Calculated properties

AsK₂PSi (Ima2)
functional: PBEsol
mean electron mass: 0.77 m_e